{"formula": "a shorted capacitor of wurtzite Al0.67Sc0.33N (0001) between Al(111) electrodes", "case": "8 cation planes thick, ordered alloy with zigzag chains of the rarer cation, fcc Al strained to fit the film, abrupt single-domain model, with 1/3 F added for each outermost cation at its top interface, at the top electrode", "xc": "RPBE on r2SCAN+rVV10 geometries", "remark": "the same calculation in r2SCAN+rVV10 missed its lab check; an electrode reconstructed; includes any change in the interface's bonding", "change in the electron barrier on polarization switching (pointing away from the electrode minus toward it) [eV]": 0.94}
{"formula": "gas-phase dissociative electron attachment e⁻ + TiCp(NH2) → TiCp + NH2⁻", "xc": "ωB97M-V//ωB97X-D3(BJ)", "remark": "not checked against measurements; a ground state's spin is unsure", "thermochemical threshold energy at 0 K [eV]": 3.60}
{"formula": "Zn on Ta's site in amorphous Ta50Si20N30", "case": "mean over sites", "xc": "DFT-r2SCAN", "remark": "not checked against measurements; a learned potential made the glass", "substitution energy (against bulk Zn and bulk Ta) [eV]": 1.61}
{"formula": "beta-Ga2O3", "sg": "C2/m, monoclinic", "case": "pair made of a vacant O site and interstitial H, charge +1, on the O site with 3 Ga at 1.84 to 1.94 Å, atom: Ga with 1 H at 1.62 Å and 3 O at 1.84 to 1.86 Å, 1.6 Å from the defect", "xc": "PBEsol ΔSCF on r2SCAN geometries", "remark": "such values missed their lab check, which had only other elements; the H fills the vacancy", "core-level Ga 2p binding-energy shift (relative to the same site in the perfect crystal) [eV]": 0.40, "core-level Ga 2p binding-energy shift (relative to the mean over Ga's sites in the perfect crystal) [eV]": 0.47}
{"formula": "Al3V", "sg": "I4/mmm, tetragonal", "case": "randomly placed V vacancies, D022 structure, 6.2 per 100 lattice sites, or 25% of the V sites, atoms at rest, averaged over directions", "xc": "LDA + Kubo-Greenwood on PBEsol geometries", "remark": "not checked against measurements; unreliable and perhaps mostly an artifact, as the method gives even the perfect crystal a sizable resistivity; the host has few or slow carriers, so it may be off severalfold", "residual resistivity [μΩ cm]": 325, "residual resistivity per defect concentration [μΩ cm per % of sites]": 52}
{"formula": "tetragonal (P42/nmc) Hf0.5Zr0.5O2 with Mg on 6.25% of the cation sites and compensating vacancies on 3.12% of the O sites", "case": "clamped to the polar phase's (001) plane at +2% biaxial strain, in its own lowest orientation, one quasi-random Hf15Zr15Mg2O62 cell", "xc": "DFT (LDA)", "remark": "not checked against measurements; the tetragonal cell is distorted, and is tetragonal only on average", "shortest edge of the pseudocubic cell [Å]": 4.970, "middle edge of the pseudocubic cell [Å]": 5.102, "longest edge of the pseudocubic cell [Å]": 5.270}
{"formula": "decomposition step of surface-bound cyclic CCHCHCHCHCH to cyclic CCCHCHCHCH plus adsorbed H on Ru(10-15)", "xc": "RPBE//rev-vdW-DF2", "remark": "not checked against measurements", "reaction energy (each species adsorbed separately) [eV]": 0.03}
{"formula": "amorphous In-Zn oxide (In:Zn = 1:1)", "case": "O atom (bonded to 2 In and 2 Zn; 3.97 Å from the defect) at an O vacancy holding one H (charge +1; as H on metal; the missing O was bonded to 3 In and 1 Zn; nearest metals In at 2.0 Å, In at 2.3 Å, In at 2.5 Å, Zn at 2.6 Å and Zn at 2.6 Å)", "xc": "LAK on r2SCAN geometries", "remark": "such values missed their lab check; a learned potential made the glass", "quadrupole coupling C_Q of ¹⁷O [MHz]": 2.58}